First-principles data

| formula | system | theory | remark | result |
|---|---|---|---|---|
| AlN | gallium–carbon complex (GaAl–CN), charge +1, spin 1, about C1 symmetry, nucleus: N with 4 Al at 1.86 to 1.91 Å, 3.07 Å from the atom with the most spin | r2SCAN on HSE06 geometries | - | ¹⁴N nuclear quadrupole coupling constant 0.43 MHz; spin-up minus spin-down electron count in the atom's Voronoi cell 0.068 electrons |
| h-BN | oxygen–magnesium complex (ON–MgB), at the measured lattice, charge +1, spin 1/2, about Cs symmetry, nucleus: N with 3 B at 1.44 to 1.45 Å, 2.43 Å from the atom with the most spin, mean of 2 alike, the lower in isotropic coupling's size of 2 such | DD-PBE0 on HSE06 geometries | the sign means little, as η is near 1 | ¹⁴N nuclear quadrupole coupling constant 0.17 MHz |
| GaN | magnesium–cadmium complex (MgGa–CdGa), charge -1, spin 1/2, about Cs symmetry, nucleus: N with 2 Ga at 1.91 Å, 1 Mg at 2.05 Å and 1 Cd at 2.25 Å, with the most spin | r2SCAN on HSE06 geometries | - | ¹⁴N nuclear quadrupole coupling constant 4.02 MHz; spin-up minus spin-down electron count in the atom's Voronoi cell 0.548 electrons |